Within GGA-PBEsol, a neutral P antisite on the Ga site in GaAlP2 (#122) (32 atoms per supercell) (remark: doubtful) is found to have a net μ_spin per cell of 0.215 μ_B and a maximum local spin moment of 0.029 μ_B. A neutral Sc antisite on the Fe site (3-fold site) in ScBiFe2O6 (#146) (40 atoms per supercell) was studied in GGA-PBE, where its net μ_spin per cell equals 5 μ_B and its maximum local spin moment equals 3.795 μ_B. Within DFT-LDA, a P substitutional on S (site 2 of 7) in Ge4S7Se (#156) (3.57% P substitution) (remark: doubtful) is found to have a net μ_spin per cell of 0.038 μ_B and a maximum local spin moment of 0.010 μ_B. A neutral P-site vacancy (site 3 of 8) in GaAl7P8 (#160) (48 atoms per supercell) was studied in RPBE+D3 (remark: doubtful: the moment doesn't fit the electron count, so bands are partly filled on this k-mesh), where its net μ_spin per cell equals 0.557 μ_B and its maximum local spin moment equals 0.053 μ_B. A Sr substitutional on Ce in CeLaH4 (#166) (14.3% Sr substitution) was studied in GGA-PBEsol, where its net μ_spin per cell equals 5.33 μ_B and its maximum local spin moment equals 0.749 μ_B. A Hf substitutional on Sc (site 2 of 2) in ScAl3N4 (#8) (substitution level 1/4) was studied in r2SCAN meta-GGA, where its net μ_spin per cell equals 1 μ_B and its maximum local spin moment equals 0.214 μ_B. Within HSE06@PBE, a neutral As-site vacancy in Ca2AsCl (#156) (36 atoms per supercell) (remark: doubtful: a single step from semilocal orbitals may not be sound here) is found to have a net μ_spin per cell of 1 μ_B and a maximum local spin moment of 0.021 μ_B. An In substitutional on Co in FeCoC2O6 (#148) (substitution level 1/4) was studied in PBE+U, where its net μ_spin per cell equals 24 μ_B and its maximum local spin moment equals 3.587 μ_B. A neutral S-site vacancy in LuSH (#129) (24 atoms per supercell) was studied in GGA-PBE (remark: doubtful), where its net μ_spin per cell equals 0.149 μ_B and its maximum local spin moment equals 0.004 μ_B. Within GGA-PBEsol, a N substitutional on O (6-fold site) in Li7TaO6 (#146) (8.33% N substitution) is found to have a net μ_spin per cell of 1 μ_B and a maximum local spin moment of 0.497 μ_B. Within RPBE, a neutral In antisite on the As site in In6P3As2Sb (#115) (24 atoms per supercell) (remark: doubtful) is found to have a net μ_spin per cell of 0.283 μ_B and a maximum local spin moment of 0.083 μ_B. A neutral Si vacancy (site 2 of 3) in Sn2GeSi3N8 (Pm) (28-atom cell) was studied in GGA-PBE (remark: doubtful: the moment doesn't fit the electron count, so bands are partly filled on this k-mesh), where its net μ_spin per cell equals 1.83 μ_B and its maximum local spin moment equals 0.531 μ_B. Within PBE0, a Pt substitutional on Cr in spinel cadmium chromium sulfide (25% Pt substitution) is found to have a net μ_spin per cell of 8 μ_B and a maximum local spin moment of 2.968 μ_B. A neutral Mn-site vacancy in barium manganite (BaMnO3) (#186) (30 atoms per supercell) was studied in PW91, where its net μ_spin per cell equals 11 μ_B and its maximum local spin moment equals 2.618 μ_B. Within GGA-PBE, a neutral As-site vacancy in CsSr2AsCl2 (#187) (24 atoms per supercell) (remark: doubtful: a missing or small moment may come from starting with too little spin, or none) is found to have a net μ_spin per cell of 0.000 μ_B and a maximum local spin moment of 0.000 μ_B. Within GGA-PBE, Cd substituting for Ga in In3GaSe2S2 (Pm) (1 in 4) is found to have a net μ_spin per cell of 0.999 μ_B and a maximum local spin moment of 0.073 μ_B. Within GGA-PBE, a vanadium substitutional on Ti in half-Heusler TiPtSn (substitution level 1/8) is found to have a net μ_spin per cell of 1 μ_B and a maximum local spin moment of 1.287 μ_B. Zn substituting for B in calcite LuBO3 (R-3c) (16.7% Zn) was studied in revPBE (remark: doubtful), where its net μ_spin per cell equals 1 μ_B. Ge substituting for P (site 1 of 2) in In3P2As (P3m1) (12.5% Ge) was studied in revPBE (remark: doubtful), where its net μ_spin per cell equals 0.000 μ_B and its maximum local spin moment equals 0.000 μ_B. A neutral Sn-site vacancy (site 2 of 2) in HfSnO4 (#8) (36 atoms per supercell) was studied in GGA-PBEsol (remark: doubtful), where its net μ_spin per cell equals 4 μ_B. Within PBE+D3(BJ), a Sc substitutional on Mo in WMoS2Se2 (#187) (substitution level 1/4) (remark: doubtful: the moment doesn't fit the electron count, so bands are partly filled on this k-mesh) is found to have a net μ_spin per cell of 0.737 μ_B and a maximum local spin moment of 0.134 μ_B. A neutral Bi interstitial in Cs2NaBiF6 (#123) (30 atoms per supercell) was studied in GGA-PBEsol (remark: doubtful: the moment doesn't fit the electron count, so bands are partly filled on this k-mesh), where its net μ_spin per cell equals 2.334 μ_B and its maximum local spin moment equals 0.849 μ_B. Si substituting for Ga in GaAlS3 (R-3) (12.5% Si) was studied in r2SCAN meta-GGA (remark: doubtful: the moment doesn't fit the electron count, so bands are partly filled on this k-mesh), where its net μ_spin per cell equals 0.750 μ_B and its maximum local spin moment equals 0.170 μ_B. A Cd substitutional on In (site 1 of 4) in In2GaN3 (#156) (25% Cd substitution) was studied in HSE06 hybrid DFT (remark: doubtful: a missing or small moment may come from starting with too little spin, or none), where its net μ_spin per cell equals 0.001 μ_B and its maximum local spin moment equals 0.021 μ_B.